| compound | space group | case | functional | remark | surface energy [J/m2] |
|---|---|---|---|---|---|
| In₄AlN₂Sb₃ | R3m | (112̄0) surface, 6.2 Å thin film | PBE | - | 0.26 |
| gamma-TeO₂ | P2₁2₁2₁ | (001) surface, 13.2 Å thin film | PBE | - | 0.44 |
| CuAl2-type Zr₂Rh | - | (101) surface, 10.5 Å thin film | PBEsol | - | 1.94 |
| Si₂CGe | Pmc2₁ | (110) surface, 12.0 Å thin film | PBE+D3 | doubtful: it includes the strain energy of another functional's geometry | 0.77 |